rVV10 run on Zr3S2Se4 (R3, No. 146), -1% uniaxial strain parallel to [0001] finished: average volume per atom = 24.9 Å3/atom